Simulation summary

1. homogeneous gas reaction in which Rh(CH$_{2}$CHCH$_{2}$)(CO)$_{2}$ and GeH$_{4}$ swap ligands to yield RhH(CO)$_{2}$ and GeH$_{3}$CH$_{2}$CHCH$_{2}$: PW6B95-D3(BJ)//ωB97X-D3(BJ) (remark: not checked against measurements) 298 K enthalpy of the transition structure for elementary step 2 of 2 on the singlet PES relative to infinitely separated reactants 67.4 kJ/mol